Simulation summary

r2SCAN with spin–orbit coupling gives p-type conduction in Hf₃ZrO₈ in No. 2 a Seebeck coefficient at 600 K (doping 1e+18 per cm³) of 756 μV/K, a Seebeck coefficient at 600 K (doping 1e+19 per cm³) of 557 μV/K, a Seebeck coefficient at 600 K (doping 1e+20 per cm³) of 359 μV/K and a Seebeck coefficient at 600 K (doping 1e+21 per cm³) of 163 μV/K.

DFT-r2SCAN gives BaZrTeO₆ in No. 163 an isochoric specific heat at 298 K of 0.377 J/(g K).

r2SCAN+rVV10 gives Sc₂Se₃ (scandium sesquiselenide) in No. 166 (at 300 K) a cubic forces at classical thermal displacements percent of harmonic of 20, a four phonon percent of heat carrying phonons scattering of 6 and a tunnelling percent of conductivity of 2.

HSE06 with spin–orbit coupling predicts that p-type conduction in spinel ZnSc₂Se₄ has a highest power factor over relaxation time (300 K) of 5.6 ×10¹⁰ W/(m K² s), a highest power factor over relaxation time (600 K) of 15 ×10¹⁰ W/(m K² s) and a highest power factor over relaxation time (900 K) of 28 ×10¹⁰ W/(m K² s).